DFT results

At the WC level, the (110) surface of chalcopyrite CuGaSe2 in I-42d (5.9 Å film) shows an ionization potential of 5.3 eV.
According to DFT-PBE, 4H-silicon carbide (10$\bar{1}$0) (5.3 Å film, hydrogen-capped) has an ionization potential of 5.1 eV.